First-principles data

crystal  symmetry  system  functional  remark  result  expt.
Pt-Ni-Cu-Al compound Pt2NiCuAl2  R3m  neutral H_{i} center, 24-atom cell, from the pure elements  PET-OMat-S (machine-learned potential)  -  defect formation energy 0.1 eV  -
In2Li2STe3  C2  neutral V_{In} center, 32-atom cell, from the pure elements  DFT (PBEsol)  -  defect formation energy 3.1 eV  -
Ti-V-Pt compound TiV2Pt9  P4/mmm  Sn_{V} center, 1 in 8  DFT (r2SCAN)  -  substitution energy 0.6 eV  -
Ti2FeRh5B2 (titanium iron rhodium boride)  P4/mbm  neutral V_{Ti} center, 40-atom cell  r²SCAN+rVV10  -  density of states within about 0.4 eV of the Fermi level 0.550 states/eV per atom; largest spin moment on one atom 3.453 μB  -
CsFeCl4 (cesium iron chloride)  Pnma  neutral Li_{i} center, 24-atom cell, from the pure elements  PET-OMat-S (machine-learned potential)  -  defect formation energy -2.4 eV  -
Au-Zn-In compound Au2Zn2In  I4/mmm  neutral V_{In} center, 25-atom cell, from the pure elements  r²SCAN+SOC  doubtful: it includes the strain energy of another functional's geometry  defect formation energy 0.8 eV  -
TiS2 (titanium sulfide)  I4/m  neutral V_{Ti} center, 36-atom cell, S-rich  SevenNet-0+D3(BJ) (machine-learned potential)  -  defect formation energy 1.2 eV  -
Ti-Ru-Rh compound Ti5Ru4Rh  P4/mmm  (110) surface, 6.5 Å film  DFT (r2SCAN)  -  surface energy 2.6 J/m²  -
SiTe  P-3m1  two-dimensional crystal, 1 layer  hybrid DFT (HSE06)  -  work function 3.7 eV  -
Mg3Sc3CuGe2 (magnesium scandium copper germanide)  P-62m  -  PET-OMAD-S (machine-learned potential)  -  volume 19 Å³ per atom  -
cubic Rh2CuO4  -  Se_{O} center, 1 in 16  DFT (PBEsol)  doubtful  substitution energy 1.8 eV  -
GdRu3B2 (gadolinium ruthenium boride)  P6/mmm  Al_{B} center, 1 in 12  DFT (PBEsol)  -  lattice constant a 5.479 Å; lattice constant c 3.056 Å; mean distance from the doped site to its 6 nearest neighbours 2.398 Å; change in volume per atom 2.574 %  -
(111)-oriented L12 NiFe3 surface  -  4.0 Å film  DFT (PBEsol)  -  mean distance to the nearest neighbour 2.469 Å; distance between the film's outermost nuclei 2.132 Å; shortest distance between two atoms 2.468 Å  -
Y3In3ZrTe8 (yttrium indium zirconium telluride)  R-3m  neutral Te_{Y} center, 30-atom cell, from the pure elements  DFT (r2SCAN)  -  defect formation energy 4.9 eV  -
Ca2CuO3 (calcium copper oxide)  Immm  -  HSEsol  -  density of states within about 0.4 eV of the Fermi level 0.086 states/eV per atom  -
Ta2BaAs2O11  R-3m  Ge_{As} center, 25% Ge  DFT (r2SCAN)  -  computed widest gap near the Fermi level 2.946 eV; computed gap between filled and empty levels 0.000 eV  -
NaCsGeF6  C2  -  DFT (r2SCAN)  -  volume 19 Å³ per atom  -
Fe10O11 (iron oxide)  P-1  Os_{Fe} center (site 3 of 5), 1 in 20  hybrid DFT (HSE06)  not the ground state  density of states within about 0.4 eV of the Fermi level 0.038 states/eV per atom; spin polarisation near the Fermi level -100 %; net spin moment of the cell 80 μB; largest spin moment on one atom 3.979 μB  -
InPd7Sb2As2  C2/m  -  hybrid DFT (HSE06)  doubtful: it includes the strain energy of another functional's geometry  energy of formation -0.5 eV per atom  -
Ti-Nb-Ru compound Ti3Nb2Ru5  P4/mmm  (101) surface, 6.0 Å film  r²SCAN+SOC  -  work function 4.0 eV  -
spinel VMg2O4  -  Cr_{V} center, 1 in 4  DFT (PBEsol)  -  density of states within about 0.4 eV of the Fermi level 0.358 states/eV per atom; spin polarisation near the Fermi level 99.60 %; net spin moment of the cell 5 μB; largest spin moment on one atom 1.727 μB  -
Ru-Co compound Ru2Co5  -  (0001) thin film, about 14 Å thick ({111} on the underlying cubic axes), with Ir for the outermost Ru  hybrid DFT (HSE06)  -  net moment 1.6 μB per atom  -
Sc-Pd-Zn compound Sc3Pd2Zn  P4/mmm  (110) surface, 4.7 Å film  DFT-LDA  doubtful: it includes the strain energy of another functional's geometry  surface energy 1.6 J/m²  -
Th2PAsO  P2/m  -  SevenNet-l3i5 (machine-learned potential)  -  bulk modulus 91 GPa  -
Sr2PdCuAs2 (strontium palladium copper arsenide)  P-6m2  Ba_{Sr} center, 1 in 8  DFT (PBEsol)  -  substitution energy 0.2 eV  -
cristobalite SiO2  P41212  neutral V_{O} center, 24-atom cell  GW (G₀W₀@r²SCAN)  -  computed widest gap near the Fermi level 8.521 eV; computed gap between filled and empty levels 8.521 eV  undoped SiO2 (phase not stated): band gap = 9.0 eV (indirect)
Pt-Cu-Al compound Pt3Cu2Al10  I4/mmm  neutral V_{Al} center (next to 4 Cu), 30-atom cell  r²SCAN+SOC  -  density of states within about 0.4 eV of the Fermi level 0.371 states/eV per atom  -
Ti2PtSi2 (titanium platinum silicide)  P4/mbm  neutral V_{Ti} center, 30-atom cell, from the pure elements  PET-MAD-S 1.6 (machine-learned potential)  -  defect formation energy 2.1 eV  -
Na2ReI6 (sodium rhenium iodide)  P-31m  -  DFT-LDA  not the ground state; doubtful: it includes the strain energy of another functional's geometry  energy of formation -0.8 eV per atom  -
Au-Cu-Sn-Bi compound Au2Cu4Sn5Bi  P3m1  neutral V_{Sn} center (site 3 of 5), 36-atom cell  hybrid DFT (HSE06)  -  density of states within about 0.4 eV of the Fermi level 0.317 states/eV per atom  -
WSiGe  Cmmm  -  DFT (r2SCAN)  -  computed band gap 0.0 eV  -
(001)-oriented VInO4-V surface  -  9.8 Å film  rSCAN  -  ionization potential 7.1 eV  -